1. the gas-phase dissociative electron attachment e⁻ + IrH(chd) → IrH⁻ + chd, chd: 1,3-cyclohexadiene: r2SCAN-D4//ωB97X-D3(BJ) (remark: not checked against measurements) thermochemical threshold energy at 0 K 1.95 eV
2. w-AlN:B with B at 16.7% of cation sites, (0001) layer under equibiaxial strain of -3%, one Al₄₀B₈N₄₈ special quasi-random cell, domain-wall-free polarity inversion through the h-BN-like layered structure: HSE06 on r2SCAN+rVV10 geometries calculated band gap (at the transition state) 4.37 eV
3. gas-phase dissociation GaMe(nBu)⁻ → Ga(nBu) + CH3⁻: ωB97M-V//ωB97X-D3(BJ) (remark: not checked against measurements) dissociation energy at 0 K 2.44 eV
4. surface reaction HCN(a) → CH(a) + N(a) on the Si termination of TiSi(210) (unit cell axes b < c < a): harmonic transition-state theory on r2SCAN+rVV10//rev-vdW-DF2 (remark: the same calculation in rev-vdW-DF2 missed its lab check on barriers) log10 of the forward rate constant in s⁻¹ (200 °C) 3.6, log10 of the forward rate constant in s⁻¹ (300 °C) 5.3, log10 of the forward rate constant in s⁻¹ (400 °C) 6.5, log10 of the backward rate constant in s⁻¹ (300 °C, per site at unit coverages) -1.3, log10 of the reaction probability per collision from the gas (300 °C) 0.0
5. wurtzite GaN with Sc on 8.33% of the cation sites, (0001) film at +2% biaxial strain, one quasi-random Ga44Sc4N48 cell, single domain: r2SCAN+rVV10 (remark: not checked against measurements) piezoelectric constant e33 1.34 C/m², piezoelectric constant e31 -0.30 C/m², piezoelectric constant e15 -0.19 C/m², piezoelectric constant e31,f of a clamped film -0.73 C/m²
6. Ru(101̄5) with adsorbed CHC(C)C(CH₃)CO: rev-vdW-DF2 (remark: this method missed its lab check) formation energy (against CH4(g), H2O(g) and H2(g)) 4.99 eV
7. gas-phase dissociation GeH3(vinyl) → GeH3 + C2H3: CCSD(T)//ωB97X-D3(BJ) (remark: not checked against measurements) bond dissociation energy at 0 K 3.66 eV
8. solid ZrCl4, chain structure, space group P2/c, 2 formula units per primitive cell: r2SCAN-D4//rev-vdW-DF2 (remark: the same calculation in rev-vdW-DF2 missed its lab check on differences between like compounds; melting and decomposition are ignored) log10 of the vapor pressure in Pa (25 °C) -0.6, log10 of the vapor pressure in Pa (75 °C) 1.6, log10 of the vapor pressure in Pa (125 °C) 3.2, log10 of the vapor pressure in Pa (175 °C) 4.5, sublimation temperature at a vapor pressure of 1 Torr 364 K
9. O-site vacancy in 2:1 Ga:Zn amorphous oxide (cation atomic ratio), 168-atom supercell, sample 3: DD-PBE0 + transition-state theory with r2SCAN prefactors (remark: a learned potential made the glass; not checked against measurements) log10 of the defect's diffusivity in cm²/s (at 100 °C, Fermi level at the conduction band minimum, with trapping at charge 0) -42.3, log10 of the defect's diffusivity in cm²/s (at 200 °C, Fermi level at the conduction band minimum, with trapping at charge 0) -33.4, log10 of the defect's diffusivity in cm²/s (at 300 °C, Fermi level at the conduction band minimum, with trapping at charge 0) -27.6, log10 of the defect's diffusivity in cm²/s (at 400 °C, Fermi level at the conduction band minimum, with trapping at charge 0) -23.5
10. the aqueous cleavage of the Si-O bond of Si(OH)2F-OSi(OH)3 (a cluster model of SiO2) by water, 3 further explicit waters, in pure water, associative path: r2SCAN-D4/SMD//B3LYP-D4 (remark: this method missed its lab check) Gibbs energy of the reactant complex relative to the separated reactants (25 °C) -7.3 kJ/mol, Gibbs energy of the first transition state relative to the separated reactants (Si-O forms, 25 °C) 28.8 kJ/mol, Gibbs energy of the first intermediate relative to the separated reactants (adduct, 25 °C) 23.3 kJ/mol, Gibbs energy of the second intermediate relative to the separated reactants (adduct, 25 °C) 37.8 kJ/mol, Gibbs energy of the third intermediate relative to the separated reactants (adduct, 25 °C) 40.6 kJ/mol, Gibbs energy of the fourth transition state relative to the separated reactants (Si-O breaks, 25 °C) 45.1 kJ/mol
11. β-Si₃N₄(0001) with a mixed termination of 6.0 OH nm⁻² and 6.0 NH nm⁻², etch step (*N)2(*NH)Si(OH) + HCl(g) → (*N)2(*NH)SiCl + H2O(g) (HCl replacing OH), periodic slab with a lateral area of 1.50 nm²: r2SCAN+rVV10 (remark: one edge is a state of the slab's back; the surface is metastable, as it has a lower form) highest occupied level of the slab (before the step, relative to vacuum) -6.62 eV, lowest unoccupied level of the slab (before the step, relative to vacuum) -1.99 eV, highest occupied level of the slab (after the step, with any gaseous product gone, relative to vacuum) -6.57 eV
12. MoO(C₆H₆)(ads) → Mo(C₆H₆)(ads) + O(ads) on Mo(110) at an O precoverage of 10.7 nm⁻², simulation cell of 1.12 nm² in the surface plane: RPBE//rev-vdW-DF2 (remark: the layer rearranges into a higher form than its reference, and a lower one may exist; the layer has a lower arrangement that the search missed; the barrier may be far too high, as the path may not begin at the reactant's lowest pose; only an estimate, as no saddle converged) activation barrier from the adsorbed reactant 1.79 eV